{"formula": "unsupported 5-cation-layer HfO2 (101) slab cleaved from the tetragonal P42/nmc phase", "case": "reference cell for hkl: 3.6 × 3.6 × 5.2 Å, O → NH substitutions per face: 4 per 45 Å²", "xc": "one-shot HSE06 on r²SCAN+rVV10 orbitals and geometries", "remark": "not checked against measurements", "energy of the crystal that it was cut from relative to the bulk monoclinic (P21/c) phase [meV per cation]": 155.5}